compound & space group & system & theory & remark & result \\
\hline
4H-SiC & P63mc & F on C's site next to a vacancy of C, on the quasi-cubic site of C and the quasi-cubic site of C, net spin 0 μB at charge +1 and 1 μB at charge 0, in a metastable form at charge +1 & r²SCAN & one vibration describes it poorly; such values missed their lab check & S$_{HR}$ in charge state +1, from the geometry of charge state 0 18; effective vibrational energy ħΩ of the charge +1 state along the +1/0 configuration coordinate 28 meV; S$_{HR}$ in charge state 0, from the geometry of charge state +1 13; effective vibrational energy ħΩ of the charge 0 state along the +1/0 configuration coordinate 37 meV; emission FWHM at 0 K for electron capture in charge state +1 0.25 eV; 0 K emission peak width (FWHM) for capture of a VBM hole by the 0 charge state 0.31 eV \\
Ru-site Au in amorphous Ru$_{50}$Zr$_{50}$ & - & unweighted average over sites & PBEsol on r2SCAN geometries & the same calculation in r2SCAN missed its lab check; a learned potential made the glass; sites were chosen for an easy hop of the host's atom & difference in vacancy-mediated diffusion activation energy from Ru self-diffusion, taken as barrier difference less vacancy binding energy -0.23 eV \\
In and Y co-doped wurtzite AlN (4.17% and 4.17% of cation sites, respectively) & - & no applied stress, one quasirandom Al$_{44}$In$_2$Y$_2$N$_{48}$ supercell, lowest-energy route found for polarity inversion of 48 f.u., path unconstrained & PBEsol & not checked against measurements & energy barrier to polarisation reversal, ΔE$_b$ 80.0 meV per formula unit \\
rutile tin dioxide & P4$_2$/mnm & $\mathrm{S_{O}}$ defect, spin-polarized, total moment 1 μB at charge state +1 and 0 μB at charge state 0 & HSE06 + one-dimensional multiphonon theory & one charge is never the lowest (negative U); such values missed their lab check badly, and real capture can be far faster & hole capture cross section by direct multiphonon emission at room temperature for the defect in charge state 0 2e-14 cm²; hole capture cross section by direct multiphonon emission at 150 K for the defect in charge state 0 2.4e-14 cm²; hole capture cross section by direct multiphonon emission at 450 K for the defect in charge state 0 1.7e-14 cm²; C$_p$ (300 K, direct multiphonon capture, defect charge q = 0 before capture) 1.9e-07 cm³/s; activation energy of the hole capture cross section near 300 K for charge state 0 -0.01 eV \\
aqueous cleavage of the Si-O bond of Si(CH3)(OH)2-OSiH3 (a cluster model of a low-k organosilicate) by H2O2 (keeping its O-O bond) & - & 1 M etchant, 3 more waters treated explicitly, associative channel & ωB97M-V/SMD//B3LYP-D4 & this method missed its lab check & gas-phase electronic energy term in the Gibbs free energy barrier ΔG‡ at 25 °C -34.3 kJ mol⁻¹; continuum solvation contribution to the Gibbs energy of activation at 25 °C 67.0 kJ mol⁻¹; zero-point energy contribution to the Gibbs free energy of activation at 25 °C 10.7 kJ mol⁻¹; finite-temperature enthalpy correction to the Gibbs free energy barrier (without ZPVE) at 25 °C -5.3 kJ mol⁻¹; ΔG‡ − ΔH‡ at 25 °C (entropic term, −TΔS‡) 63.6 kJ mol⁻¹ \\
amorphous Ga-Zn oxide (Ga:Zn = 5:1) & - & O atom (bonded to 2 Ga and 1 Zn; 3.18 Å from the defect) at an O vacancy holding one H (charge -1; as H on metal; the missing O was bonded to 2 Ga and 1 Zn; nearest metals Ga at 1.4 Å, Ga at 1.8 Å, Zn at 2.8 Å, Ga at 3.2 Å and Ga at 3.3 Å) & r²SCAN & not checked against measurements; a learned potential made the glass; metals trap two of the electrons; without the cell's charged background, about 0.2 eV higher per unit of positive charge; with the core hole its sign may differ & initial-state ΔBE(O 1s) vs. the O mean in the defect-free film -0.46 eV; initial-state O 1s core-level binding energy shift relative to the same atom in the defect-free structure -0.01 eV \\
zinc-blende ZnS & - & $\mathrm{Na_{Zn}}$ defect, charge -1, atom: Zn with 4 S at 2.28 to 2.35 Å, 3.8 Å from the defect & PBEsol ΔSCF on r2SCAN geometries & such values missed their lab check, which had only other elements & Zn 2p XPS chemical shift relative to the defect-free host -0.43 eV \\
conversion of cyclo[CH$_2$CH$_2$CH$_2$CH$_2$CH$_2$]* to cyclo[CH$_2$CH$_2$CH$_2$CH$_2$CH]* plus H* on the (210)-oriented, Si-terminated HfSi slab (axes b < c < a) & - & - & harmonic transition-state theory on RPBE//rev-vdW-DF2 & - & base-10 logarithm of the forward reaction rate constant in s⁻¹ at 200 °C -0.9; base-10 logarithm of the forward reaction rate constant in s⁻¹ at 300 °C 1.3; base-10 logarithm of the forward reaction rate constant in s⁻¹ at 400 °C 2.9; common logarithm of the rate constant of the back reaction in s⁻¹ per site, at 300 °C and unit coverages 9.8; log10 of the reaction probability per gas-surface collision at 300 °C -16.1 \\
vacant O site near the junction of SiO$_2$ with the (111) surface of Si & - & interface 2, depth 2.5 Å into a-SiO$_2$, 2 silicon neighbors & HISS & one site in one model; a metastable level in HSE06; the carrier is trapped on other atoms nearby; its rebonding leaves an atom further out short of a bond; the defect moves or rebonds away from this site; the same calculation in HSE06 missed its lab check & +2/+1 CTL with respect to the VBM of Si 0.60 eV \\
amorphous SiO2 with one OH group to six Si (modelled as Si36O75H6) & - & reaction Si-OH + HBr → Si-Br + H2O of one molecule with one Si-OH bond, at one 1.62 Å bond picked for a low transition state, with the attacked Si bonded to 4 O, and the leaving O to 1 H and 1 Si at an angle of 124° to the bond & r2SCAN+rVV10 & this method missed its lab check on reaction energies; the glass is a bond-switching model & G(products) − G(reactants) at 25 °C with the by-product in the gas phase and each gas at 1 bar 0.24 eV; G(products) − G(reactants) at 400 °C with the by-product in the gas phase and each gas at 1 bar 0.22 eV; G(products) − G(reactants) at 900 °C with the by-product in the gas phase and each gas at 1 bar 0.20 eV \\
clean AlN(11$\bar{2}$0) surface & - & reaction Zn (adatom) + Al (top layer) → Zn (top layer) + Al (adatom) (an adatom's exchange into the top layer), 1.07 nm² surface cell & ωB97M-V//r2SCAN+rVV10 & not checked against measurements & reverse reaction barrier, largest minimum-to-saddle-point rise 0.40 eV \\
bilayer of a-HfO$_2$ on top of a-In$_3$GaZn$_2$O$_8$ & - & O atom (bonded to 1 H at 1.00 Å, 2 Hf at 2.12 to 2.56 Å and 1 Zn at 2.17 Å; bonded to the added H; 1.0 Å into the amorphous HfO2 from the interface) at Al on In's site with added H (charge +1; 0.6 Å into the amorphous In3GaZn2O8 from the interface) in a stack & HSE06 ΔSCF & atoms' shifts narrowly missed their lab check; one small model of the interface & XPS binding-energy shift of O 1s from the same atom's defect-free value 1.76 eV \\
HfO$_2$($\bar{1}$11) (monoclinic, hydroxylated, terminal OH 2.3/nm², bridging OH 2.3/nm²) & - & band of the Hf-O stretch of OH bonded to two Hf (mixed with the antisymmetric Hf-O stretch of O bonded to four Hf; antisymmetric Hf-O stretch of O bonded to C and two Hf; one mode per cell) at the reacting site after the step O-H* + Hf(OMe)4 → O-Hf(OMe)3* + MeOH, cell area 1.3 nm² & PBEsol & the product may have lower forms & average length of the stretching bonds 2.097 Å \\
the gas-phase protolysis AlH(CH3)2 + CH3SH → AlH(CH3S)(CH3) + CH4 & - & - & ωB97M-V//ωB97X-D3(BJ) & this method missed its lab check on activation energies & enthalpy of activation at 298 K (singlet pathway, from separated reactants) 17.4 kJ mol⁻¹ \\
a single Al adatom on bare α-Al2O3(0001) & - & - & transition-state theory on HSE06//r2SCAN+rVV10 & the same calculation in r2SCAN+rVV10 missed its lab check on barriers; the prefactor is assumed, and may be tenfold off & hopping rate per path in the easiest direction at 25 °C 0.096 s⁻¹; hopping rate per path in the easiest direction at 100 °C 72 s⁻¹; hopping rate per path in the easiest direction at 250 °C 150000 s⁻¹; hopping rate per path in the easiest direction at 400 °C 1.1e+07 s⁻¹ \\
Mo-site Mg in amorphous MoN & - & unweighted average over sites & PBEsol on r2SCAN geometries & not checked against measurements; a learned potential made the glass; only 1 site gave a value; sites were chosen for an easy hop of the host's atom & solute–vacancy binding energy for an adjacent Mo vacancy (positive = attraction) 0.61 eV; difference in vacancy-mediated diffusion activation energy from Mo self-diffusion, taken as barrier difference less vacancy binding energy -1.52 eV \\